First-principles data

Formula, Symmetry, System, Method, Remark, Result
"hydroxylated α-Al2O3(0001), with 15.3 bridging OH per nm²", -, "C atom (in C2H6AlO; bonded to 3 H and C) of the adsorbed product of the step O-AlEt2* + H2O → O-AlEt(OH)* + C2H6 (earlier: AlEt3 monomer binds at O-H and loses Et as C2H6), coverage 0.73 per nm²", HSE06 ΔSCF on r2SCAN+rVV10 geometries, "its lab check passed, but had no case like this; the product may have lower forms", "C 1s core ionization energy (relative to the vacuum level of the surface with no adsorbate, calibrated using one experimental peak) 288.94 eV"
gas-phase ion-pair formation e⁻ + Mo(NtBu)F2 → MoF2⁻ + NtBu⁺ (rearranged) + e⁻, -, -, r2SCAN-D4//ωB97X-D3(BJ), not checked against measurements; a ground state's spin is unsure, "E_th (thermochemical, 0 K) 9.41 eV"
amorphous indium gallium zinc oxide with an atomic ratio of In:Ga:Zn = 1:1:2, -, "Zn atom (bonded to 4 O at 1.91 to 2.05 Å), quenched, defect-free, sample ID 5", r2SCAN with semicore states, "such values missed their lab check; a learned potential made the glass; the sign means little, as η is near 1", C_Q(⁶⁷Zn) -10.2 MHz
(111) surface of iridium with 25% of its fcc hollows occupied by oxygen in a 2×2 superstructure, -, "Cl atom (bonded to Zr, and to Ir of the surface; one of 2 alike) of intact adsorbed ZrCl4, 0.98 nm⁻² coverage", PBEsol ΔSCF on r2SCAN+rVV10 geometries, not checked against measurements, "Cl 2p3/2 BE shift (after adding the work function of the surface without adsorbates, reference: Cl attached to Zr in ZrCl₄ vapor) -1.95 eV"
monoclinic InAl₇N₈ (indium aluminum nitride), Cm, "P dopant on an Al site (PAl), alloy with ordered site occupancy, 2a crystallographic site with 4 adjacent nitrogen atoms, 1.91 Å away on average", DD-RSH-CAM, a further charge may be stable, maximum stable charge state 2 e; lowest stable net charge 0.00 e
clean NiAl(110), -, "surface Al atom (bonded to 6 Ni and 4 Al, and to C of the adsorbate; level with the adsorbate-free surface's top heavy atom) beside intact adsorbed CH3, 1.08 nm⁻² coverage", r2SCAN ΔSCF on r2SCAN+rVV10 geometries, "its lab check passed, but had no case like this", ΔE_B(Al 2p3/2) relative to the substrate line 0.21 eV; initial-state Al 2p3/2 chemical shift referenced to the substrate signal 0.29 eV; final-state relaxation term in BE(Al 2p3/2) − BE(substrate Al 2p3/2) -0.08 eV
short-circuited Ru(0001)/Pca2_1-Hf₀.₅Zr₀.₅O₂(001)/Ru(0001) heterostructure, -, "8-cation-layer ordered-alloy film, hcp Ru coherently strained to it, single domain, atomically abrupt interfaces, cubic fluorite as the polarization reference", PBEsol with a finer k-mesh on r2SCAN+rVV10 geometries, the same calculation in HSE06 missed its lab check; the electrode is strained by up to 5.9%, electron barrier height for polarization directed away from the interface 1.86 eV; n-type SBH (polarization into the interface) 2.04 eV; p-type SBH (polarization away from the interface) 2.19 eV; hole barrier Φ_h at the interface with positive bound polarization charge 2.00 eV
CC(O)CC(CF₂)O adsorbed on θ-CuAl₂(001) with Al termination, -, -, RPBE//rev-vdW-DF2, the same calculation in rev-vdW-DF2 missed its lab check; the surface itself rearranges, "ΔE_form (ref. CH₄(g), H₂O(g), HF(g), H₂(g)) 9.93 eV"
the reaction CH2C(O)CH2O* → CH2C(CH2)O* + O* on Cu(111), -, -, harmonic transition-state theory on RPBE//rev-vdW-DF2, -, "log10 of the rate constant of the forward reaction in s⁻¹ at 200 °C 3.5; log10 of the rate constant of the forward reaction in s⁻¹ at 300 °C 5.2; log10 of the rate constant of the forward reaction in s⁻¹ at 400 °C 6.4; log₁₀(k_−1/s⁻¹), reverse step, per site with θ = 1 for each reacting adsorbate, T = 300 °C 7.6"
gas-phase dissociation SH(NMe2)⁺ → SH + NMe2⁺, -, -, ωB97M-V//ωB97X-D3(BJ), "not checked against measurements; a ground state's spin is unsure; the ion is taken intact, though it has a lower isomer", energy change on dissociation at 0 K 3.58 eV
cubic C, Fd3̄m, "Ir on a lattice site (IrC), Δμ_i = 0 for all elements, relative to the elemental phases", r2SCAN with HSE06 band edges, not converged with the cell's size; not checked against measurements, midgap formation energy 10.91 eV; thermodynamically stable charge state at E_F = E_VBM + E_g/2 1 e
adsorbed TaNI₃ on ε-TaN(101̄1) (N termination), -, -, optB88-vdW//rev-vdW-DF2, "the same calculation in rev-vdW-DF2 missed its lab check; some starts fell apart, so it may be short-lived", "formation energy relative to Ta(s), HI(g), NH₃(g) and H₂(g) -7.83 eV"
"Mo adatom on monolayer 1H-MoS₂ (free-standing, one S vacancy in the upper face) under 6% biaxial tension", -, adatom binding site reached from the lower side, r2SCAN+rVV10, this method missed its lab check, out-of-plane position relative to the sheet center plane -1.14 Å
gaseous CBr3I, -, name: tribromoiodomethane, ωB97M-V//ωB97X-D3(BJ), not checked against measurements, vertical electron affinity (VEA) 0.90 eV; EA (adiabatic) 1.81 eV; vertical detachment energy of the anion 2.82 eV
quartz (SiO₂), P3₂21, "F–F complex (FO–FO), energetically preferred configuration in each charge state", r²SCAN, the pair may not be bound; not checked against measurements, "relaxation volume (charge state +2, electron reservoir at the VBM) -10.9 Å3; charge-state +2 relaxation volume, Fermi level pinned to the conduction band edge 19.0 Å3; formation energy shift per percent of tensile biaxial (001) strain, q = +2, at E_F = E_V 57 meV/%; strain derivative of the defect formation energy for uniaxial stress along [100] (tensile strain positive), charge state +2, E_F at the VBM, minimum over defect orientations -15 meV/%; maximum strain derivative of the defect formation energy over orientations, uniaxial tension along [100], charge state +2, Fermi level at the VBM 66 meV/%"
the gas-phase dissociation MoOCl(OMe)⁻ → MoCl(OMe) + O⁻, -, -, ωB97M-V//ωB97X-D3(BJ), not checked against measurements, energy change on dissociation at 0 K 6.73 eV
orthorhombic intermetallic YPd, Cmcm, "r2SCAN-relaxed structure, a < c < b", LAK + Boltzmann transport with a constant mean free path, not checked against measurements, "transverse orbital magnetoresistance Δρ/ρ at Bλ = 100 T nm (averaged over three axes) 0.61 %; transverse orbital magnetoresistance Δρ/ρ at Bλ = 1000 T nm (averaged over three axes) 23 %; orbital magnetoresistance with field parallel to current (average of three axes, B times mean free path = 100 T nm) 0.30 %; orbital magnetoresistance with field parallel to current (average of three axes, B times mean free path = 1000 T nm) 12 %"
GaN (gallium nitride), -, "B dopant on a Ga site (BGa), charge +1, spin 1/2, about C3v symmetry, nucleus: Ga with 4 N at 1.95 Å, 2.96 Å from the atom with the most spin", DD-PBE0 on HSE06 geometries, the isotropic part lacks core polarization, Fermi contact term for ⁶⁹Ga -5.14 MHz; ⁶⁹Ga anisotropic hyperfine parameter b (A∥ = a + 2b) 0.33 MHz
Co on Al(110) in pseudomorphic registry, -, -, rev-vdW-DF2, the same calculation in r2SCAN+rVV10 missed its lab check on wetting; includes a change of the substrate itself; a form with a torn or sheared substrate is lower, "per-atom energy of deposited monolayer 1 relative to the unstrained bulk metal (negative if the film wets the substrate) 0.00 eV; formation energy per atom of monolayer 2 relative to the unstrained bulk metal 1.00 eV; change in surface energy on adding the first monolayer, relative to the bulk metal 0.00 J/m²; mean adatom binding energy in the first ML, gas-phase atom reference (positive = bound) 5.17 eV; first-monolayer subsurface energy relative to the surface overlayer, per atom (negative if burial is favoured) -0.80 eV"
amorphous indium zinc oxide (2:1 In:Zn) with one O replaced by Cl, -, "fourfold oxygen site, In–O bonds of 2.13, 2.17, 2.18 and 2.24 Å before substitution, ε_F at the CBM, ½Cl₂ and ½O₂ as references", HISS, a learned potential made the glass; not checked against measurements; one site in one model, ΔE_f (charge +1) 1.84 eV
otherwise H-covered 4H-SiC(0001), -, "reaction H2(g) + Cl* → H* + HCl(g) (exchange with a surface group; the two bonds swap partners) at a surface Si atom, neighbouring Si site occupied by H, cell area 0.98 nm²", RPBE//r2SCAN+rVV10, not checked against measurements, "adsorption energy of the reactant before it reacts (negative values mean binding) 0.01 eV; reaction energy from separated reactants to separated products 0.64 eV; energy of reaction from isolated reactants to adsorbed products, before any product desorbs 0.69 eV; energy of desorption of the gaseous product -0.04 eV"
"BPSG (Si₂₈B₆P₄O₇₅ model, Si:B:P = 14:3:2)", -, "one CO2 molecule, most favorable site in one cell, center to nearest glass atom 2.71 Å before insertion, shortest contact after insertion 2.77 Å for C–O, no thermal motion", r2SCAN+rVV10, the glass is a bond-switching model, q_Bader(molecule) -0.02 e; length of the molecule's longest bond 1.170 Å; largest single-atom displacement of the glass network 0.11 Å; ΔE_strain of the amorphous host 0.03 eV
decomposition of surface-bound CH₂CHO to surface-bound CH₂CO and hydrogen adatom on Ru(0001), -, -, harmonic transition-state theory on r2SCAN+rVV10//rev-vdW-DF2, the same calculation in rev-vdW-DF2 missed its lab check on barriers, "log10 of the rate constant of the forward reaction in s⁻¹ at 200 °C 12.3; log10 of the rate constant of the forward reaction in s⁻¹ at 300 °C 12.5; log10 of the rate constant of the forward reaction in s⁻¹ at 400 °C 12.6; log₁₀(k_−1/s⁻¹), reverse step, per site with θ = 1 for each reacting adsorbate, T = 300 °C 8.5"
reaction Si2H6* → 2 SiH3* on Ni-terminated δ-Ni2Si(100) (axes b < a < c), -, -, rev-vdW-DF2, an earlier saddle may be higher; it probably has a faster way to split, "Si···Si distance in the TS, breaking bond 3.29 Å; ν_imag of the transition state (magnitude, slab frozen) 172 cm^-1; q_Bader(ads) at the TS 0.15 e; ZPE(TS) − ZPE(reactant state) 0.04 eV"